DFT results

Ag2CuSnS4 (I-4)
functional: PET-OMat-S (machine-learned potential)
K0: 59 GPa

AuORb (I4/mmm, #139)
functional: PBEsol
K0: 30 GPa

CN5Nb4Ta2 (C2/m, #12)
functional: PET-OMAD-S (machine-learned potential)
K0: 303 GPa

Ag2Al2S3Se (C2, #5)
functional: HSE06
K0: 64 GPa

CoTi4 (I4/m, #87)
functional: MACE-MPA-0 (machine-learned potential)
K0: 122 GPa

CdZn2HgS3Se (P1)
functional: MACE-MPA-0 (machine-learned potential)
K0: 53 GPa

Al2Br6Sn (R3, #146)
functional: PET-OMAD-S+D3(BJ) (machine-learned potential)
K0: 13 GPa

NbCo3NiAg (R3m)
functional: LDA
K0: 238 GPa